compound, space group, system, theory, 50% thermal conductivity accumulation frequency at 100 nm grain size [1/cm], 90% thermal conductivity accumulation frequency at 100 nm grain size [1/cm]
Sr2TbCu2GaO7, Ima2, at 600 K, r²SCAN, 72, 485
Ba2ZnIrO6, Fm-3m, at 600 K, r²SCAN, 77, 213
WAl2O6, P4_2/mnm, at 600 K, r²SCAN, 112, 367
V2BaO2F8, P-1, at 300 K, r²SCAN+rVV10, 54, 576
ZnMg2S3, Cc, at 300 K, r²SCAN, 74, 163
NiAlCrO4, P41, at 600 K, r²SCAN+U, 107, 317
Li3GaB2O6, P-1, at 300 K, r²SCAN, 81, 201
MgMnO5P, Cc, at 600 K, r²SCAN+U, 94, 459
MnMg5Sb4, P3m1, at 300 K, r²SCAN+rVV10, 50, 97
La2OSe2, P2_1/c, at 300 K, r²SCAN, 47, 130
ZnBa2Si2O7, C2/c, at 600 K, r²SCAN, 55, 301
Cr3KSe3, P6_3/m, at 600 K, r²SCAN, 56, 172
ThAgRbSe3, Cmcm, at 300 K, r²SCAN+rVV10, 38, 90
dibarium silicide, Fm-3m, at 300 K, r²SCAN, 50, 74
SnAu2BaS4, C222_1, at 600 K, r²SCAN+rVV10, 30, 68
ScAlB2O6, R-3, at 300 K, r²SCAN, 164, 350
NbS2Cl2, C2/m, at 300 K, r²SCAN+rVV10, 64, 127
AgCr3O8, C2/m, at 300 K, r²SCAN+U, 86, 298
TiMnBa2O6, R-3m, at 600 K, r²SCAN+U, 68, 314
Ca6Te5, C2/m, at 300 K, r²SCAN+rVV10, 56, 94
Fe12O13, P1, at 600 K, r²SCAN+U, 72, 183
TaRhO4, I4_1md, at 300 K, r²SCAN, 118, 263
ZrGeSeS3, Cmc2_1, at 300 K, r²SCAN+rVV10, 74, 158
Zr3InF15, R-3c, at 300 K, r²SCAN, 84, 255
PtBa4O6, R-3c, at 300 K, r²SCAN, 60, 176
SnMnTeO6, P321, at 600 K, r²SCAN+U, 67, 170
KPrF4, Pnma, at 600 K, r²SCAN, 60, 156
ZnCaSrAs2, Cmc2_1, at 300 K, r²SCAN+rVV10, 61, 148
Mg2MnAl3S8, R-3m, at 600 K, r²SCAN, 75, 224
IrInO4, P2/c, at 300 K, r²SCAN, 86, 202
LaY7O12, I212121, at 300 K, r²SCAN, 69, 175
CrCaP2O7, P-1, at 300 K, r²SCAN+U, 91, 281